{"formula": "W2MoNbSe8", "sg": "P3m1, #156", "case": "at a pressure of 4 GPa", "xc": "DFT (LDA)", "volume [Å³ per atom]": 18.8}